Calculated properties

C on N's site beside a vacancy of N in free-standing monolayer h-BN; r2SCAN+rVV10+SOC (remark: such values missed their lab check); (+/0) charge transition level above the VBM 0.12 eV; vacuum-aligned ε(+1/0) -5.92 eV; acceptor ionization energy (0/-) 4.20 eV; vacuum-aligned ε(0/-1) -1.85 eV
ordered Hf0.5Zr0.5O2 (P21, no. 4), Rh on the Hf site (RhHf), ordered phase of the alloy; hybrid DFT (HSE06) (remark: less sure for a partly filled d or f shell; an unsure finite-size correction; the host's gap may be too narrow); (3-/5-) charge transition level above the VBM 4.84 eV; (3-/5-) charge transition level below the CBM 0.90 eV
LiNbO3-type lithium metatantalate, Be on the Ta site (BeTa); hybrid DFT (HSE06) (remark: the carriers may be the host's own; a charge may not be stable; the host's gap is unsure); (3+/2+) charge transition level above the VBM 0.49 eV; (3+/2+) charge transition level below the CBM 4.93 eV
monoclinic zirconium(IV) oxide, interstitial O (O_{i}), M_tot = 0 μ_B at q = +2, M_tot = 1 μ_B at q = +1; DD-r2SCAN (remark: one charge is never the lowest (negative U)); (2+/+) charge transition level above the VBM 1.25 eV; (2+/+) charge transition level below the CBM 4.76 eV
additional tin atom in an amorphous SiBCN matrix containing 8% hydrogen, averaged over the lowest-energy site in each cell; PBEsol on r2SCAN geometries (remark: not checked against measurements; the glass is a bond-switching model; the guest binds to a flaw of the glass in some cells; this method may prefer other sites; a charge between them is left out, as it didn't stay on the guest); (2+/0) charge transition level above the VBM 0.40 eV
2H-molybdenum(IV) selenide, Bi on the Mo site (BiMo); hybrid DFT (HSE06) (remark: not converged with the cell's size; spin-orbit coupling matters here, and is left out; this method missed its lab check); acceptor ionization energy (0/-) 0.49 eV; (0/-) charge transition level below the CBM 0.92 eV
alpha-quartz silicon(IV) oxide, As–Zr complex (AsSi–ZrSi), M_tot = 0 μ_B at q = +1, M_tot = 1 μ_B at q = 0; hybrid DFT (HSE06) (remark: one charge is never the lowest (negative U)); (+/0) charge transition level above the VBM 4.35 eV; donor ionization energy (+/0) 3.48 eV
MgZn7Se8 (F-43m), Sn on Se's site, an ordered alloy, on the 16e site with 4 Zn neighbours at a mean 2.47 Å; DD-RSH-CAM; (4+/+) charge transition level above the VBM 0.81 eV; (4+/+) charge transition level below the CBM 2.39 eV; (+/0) charge transition level above the VBM 1.64 eV; donor ionization energy (+/0) 1.56 eV; acceptor ionization energy (0/-) 2.10 eV; (0/-) charge transition level below the CBM 1.10 eV
4H-carborundum, Sc–vacancy complex (ScSi–VC), most favourable atomic arrangement for each defect charge; hybrid DFT (HSE06) (remark: the spin is unsure; not checked against measurements); acceptor ionization energy (0/-) 2.01 eV; rate of change with pressure of E_T − E_V for the (0/-1) level -1 meV/GPa; pressure dependence of the (0/-1) level depth below E_C, d(E_C − E_T)/dP 3 meV/GPa
ordered In0.25Al0.75P (P-43m, no. 215), Sb on the Al site (SbAl), ordered phase of the alloy; r2SCAN with HSE06 band edges (remark: the host's gap may be too narrow); (2+/+) charge transition level above the VBM 1.07 eV; (2+/+) charge transition level below the CBM 1.33 eV; (+/0) charge transition level above the VBM 1.55 eV; donor ionization energy (+/0) 0.85 eV
rhombohedral LaAlO3 (R-3c), Y on Al's site; DD-RSH-CAM (remark: r2SCAN misplaces the host's 4f levels; the host's gap may be too wide); (+/0) charge transition level above the VBM 1.10 eV; donor ionization energy (+/0) 5.32 eV
fluorite calcium difluoride, Se on the F site (SeF); G₀W₀@r2SCAN + r2SCAN relaxation energies (remark: a charge may not be stable; the host's gap may be too narrow; not converged with the cell's size; not checked against measurements); (2+/+) charge transition level above the VBM 4.18 eV
β-trisilicon tetranitride (P63/m, no. 176), Mg–Si complex (MgSi–SiN), at the N site with 3 Si neighbors (average distance 1.74 Å), spin moment 0 μB in the +3 charge state and 1 μB in the +2 charge state; hybrid DFT (HSE06) (remark: it has rearranged away from the named sites); (3+/2+) charge transition level above the VBM 2.45 eV; (3+/2+) charge transition level below the CBM 3.31 eV
zinc monoxide, Ru on the Zn site (RuZn), M_tot = 5 μ_B at q = +1, M_tot = 4 μ_B at q = 0; HISS (remark: this method missed its lab check); (+/0) charge transition level above the VBM 2.54 eV; donor ionization energy (+/0) 0.92 eV
ordered Mg0.75Cd0.25Te (P-43m, no. 215), interstitial Pd (Pd_{i}), ordered phase of the alloy; G₀W₀@r2SCAN + r2SCAN+rVV10 relaxation energies (remark: a lower state may be missing; spin-orbit coupling matters here, and is left out; less sure for a partly filled d or f shell; the host's gap may be too narrow; not converged with the cell's size; not checked against measurements); (+/0) charge transition level above the VBM 0.81 eV
α-aluminum(III) oxide (R-3c, no. 167), interstitial W (W_{i}), M_tot = 1 μ_B at q = +1, M_tot = 0 μ_B at q = 0; DD-r2SCAN; (+/0) charge transition level above the VBM 7.47 eV; donor ionization energy (+/0) 2.68 eV